Calculations on the reaction O-H* + WF6 → O-WF5* + HF at a full inhibitor layer of aniline (bound by aniline + OH* → C6H6N* + H2O; 4.5 per nm²), less one molecule per cell, on a-Al₂O₃ slab with 7.2 surface OH per nm² (surface cell area 1.11 nm²) with optB88-vdW//r2SCAN+rVV10 (remark: not checked against measurements; from a constrained structure, not a true saddle; one patch of a glass that a learned potential made; the slab has a lower form; the true top may be higher) yield an E_TS − E(separated reactants) of 0.90 eV, a transition-state energy relative to the adsorbed state of 1.72 eV and an increase in TS energy caused by the inhibitor, relative to the uninhibited surface, each at its best site of 1.53 eV.
With ωB97M-V//r2SCAN+rVV10, we obtain for the reaction O-[C3H9Si]* + Ru(EtCp)2 → O-Ru(EtCp)* + [C3H9Si]EtCp (Ru(EtCp)2 = bis(ethylcyclopentadienyl)ruthenium) at a full inhibitor layer of (dimethylamino)trimethylsilane (bound by SiMe3(NMe2) + H* → SiC3H9* + C2H7N; 0.7 per nm²) on SiOCH model surface of methylated a-SiO₂ (2.8 Si-CH₃/nm², 1.4 OH/nm²) (surface cell area 1.45 nm²) (remark: not checked against measurements; a higher saddle may lie on the way; from a constrained structure, not a true saddle; one patch of a glass that a learned potential made; the slab may have a lower form) an E_TS − E(separated reactants) of 3.13 eV and a transition-state energy relative to the adsorbed state of 3.96 eV.
Calculations on the reaction N-H* + Ru(tmm)(CO)3 → N-Ru(CO)3(tmm·H)* (Ru(tmm)(CO)3 = tricarbonyl(trimethylenemethane)ruthenium) at a full inhibitor layer of methanesulfonic acid (bound by MeSO3H + NH2* → CH3SO3* + NH3; 3.4 per nm²) on a-Si₃N₄ with 4.3 NH₂/nm² and 4.3 NH/nm² (surface cell area 1.16 nm²) with optB88-vdW//r2SCAN+rVV10 (remark: not checked against measurements; a higher saddle may lie on the way; from a constrained structure, not a true saddle; its edge-sharing tetrahedra may be unusually reactive; one patch of a glass that a learned potential made; the slab has a lower form; the true top may be higher) yield an E_TS − E(separated reactants) of 2.14 eV, a transition-state energy relative to the adsorbed state of 2.95 eV and an increase in TS energy caused by the inhibitor, relative to the uninhibited surface, each at its best site of 2.01 eV.
Calculations on the reaction [C4H10O3P]H* + MoCl5 → [C4H10O3P]MoCl4* + HCl at a full inhibitor layer of butylphosphonic acid (bound by BuPO3H2 → PC4H10O3* + ½ H2; 5.7 per nm²) on clean (0001) surface of ruthenium (surface cell area 1.57 nm²) with optB88-vdW//r2SCAN+rVV10 (remark: not checked against measurements; from a constrained structure, not a true saddle; the reference layer relaxed to a lower form) yield an E_TS − E(separated reactants) of 2.61 eV.
Calculations on the reaction Ru(tmm)(CO)3 → Ru(tmm)(CO)2* + CO (Ru(tmm)(CO)3 = tricarbonyl(trimethylenemethane)ruthenium) at a full inhibitor layer of bis(dimethylamino)dimethylsilane (bound by SiMe2(NMe2)2 + H* → SiC4H12N* + C2H7N; 1.7 per nm²), less one molecule per cell, on a-HfO₂ slab with 6.7 surface OH per nm² (surface cell area 1.19 nm²) with ωB97M-V//r2SCAN+rVV10 (remark: not checked against measurements; a spectator ligand has slipped on or left its metal; one patch of a glass that a learned potential made) yield an E_TS − E(separated reactants) of 0.75 eV, a transition-state energy relative to the adsorbed state of 1.72 eV and an increase in TS energy caused by the inhibitor, relative to the uninhibited surface, each at its best site of 0.04 eV.
Calculations on the reaction [C5H7O2]* + HfCpCl3 → Cl* + [C5H7O2]Hf(C5H5)Cl2* (HfCpCl3 = trichloro(cyclopentadienyl)hafnium) at a full inhibitor layer of acetylacetone (enol) (bound by Hacac → C5H7O2* + ½ H2; 2.7 per nm²) on clean (110) surface of tungsten (surface cell area 1.48 nm²) with r2SCAN+rVV10 (remark: not checked against measurements; from a constrained structure, not a true saddle) yield an E_TS − E(separated reactants) of 1.28 eV and a transition-state energy relative to the adsorbed state of 1.85 eV.
Calculations on the reaction [C4H9S]* + WCl5 → Cl* + [C4H9S]WCl4 at a full inhibitor layer of butanethiol (bound by BuSH → C4H9S* + ½ H2; 5.6 per nm²) on clean TiN(100) (surface cell area 1.78 nm²) with rev-vdW-DF2//r2SCAN+rVV10 (remark: not checked against measurements; from a constrained structure, not a true saddle; other bonds change too; the reference layer relaxed to a lower form; the top may be a constrained point on the way into the layer) yield an E_TS − E(separated reactants) of 2.32 eV.
Calculations on the reaction RuO4 → RuO3* + O* at a full inhibitor layer of acetylacetone (enol) (bound by Hacac → C5H7O2* + ½ H2; 2.7 per nm²) on clean (111) surface of copper (surface cell area 1.48 nm²) with optB88-vdW//r2SCAN+rVV10 (remark: not checked against measurements; the inhibitors move aside, over an unknown barrier) yield an E_TS − E(separated reactants) of -2.44 eV, a transition-state energy relative to the adsorbed state of 0.71 eV, an increase in TS energy caused by the inhibitor, relative to the uninhibited surface, each at its best site of -0.54 eV and an E(adsorbed products) − E(separated reactants) of -2.55 eV.
With r2SCAN+rVV10, we obtain for the reaction [C4H7O]* + HfCl4 → Cl* + [C4H7O]HfCl3* at a full inhibitor layer of butanal (bound by butanal → C4H7O* + ½ H2; 5.9 per nm²) on clean (110) surface of molybdenum (surface cell area 1.54 nm²) (remark: not checked against measurements; a higher saddle may lie on the way; an unconfirmed saddle) an E_TS − E(separated reactants) of 1.25 eV and a transition-state energy relative to the adsorbed state of 1.76 eV.